{"formula": "Mg6GeO8", "sg": "Fm-3m", "case": "-4.5% biaxial strain in the (001) plane, other dimensions held", "xc": "r2SCAN0", "calculated band gap [eV]": 8.0}
{"formula": "tetragonal Hf4W", "sg": "I4/m", "xc": "DFT-LDA", "volume [Å³/atom]": 19}
{"formula": "monoclinic Li2Tl2STe3", "sg": "C2", "xc": "HSE06 hybrid DFT", "lattice constant a [Å]": 13.86, "lattice constant b [Å]": 6.389, "lattice constant c [Å]": 6.231, "density [g/cm³]": 5.584, "mean distance to the nearest neighbour [Å]": 2.594, "β of the conventional cell [°]": 115.4}
{"formula": "MgRuNiAl", "sg": "F-43m", "xc": "DFT-LDA", "calculated band gap [eV]": 0.0}
{"formula": "cubic HfPdAgAl", "sg": "F-43m", "xc": "DFT (PBEsol)", "elastic constant C44 [GPa]": 56.42, "Poisson's ratio (Hill average)": 0.413}
{"formula": "CrB-type YSi", "case": "(100) biaxial strain, ε = -1.5%", "xc": "HSE06 hybrid DFT", "volume [Å³/atom]": 21}
{"formula": "KCd2AlSe4", "sg": "I-4", "case": "at 2 GPa", "xc": "HSE06 hybrid DFT", "calculated band gap [eV]": 2.0}
{"formula": "monoclinic Ag2HgSiS3Se", "sg": "Cm", "xc": "r2SCAN+D3(BJ)-ATM", "hole mass (harmonic mean over directions) [m_e]": 0.939}